DFT results

crystal, system, functional, remark, stacking energy relative to AbA BcB [meV per unit cell]
bilayer of H-WSeTe (Te-W-Se from the bottom) on H-WSeTe (Se-W-Te from the bottom) in AbA AbA stacking, "sites lettered from the bottom, anions in capitals", HSE06-D3(BJ) on r2SCAN+rVV10 geometries, "not checked against measurements; sensitive to the layer spacing, which this method didn't relax", 158.24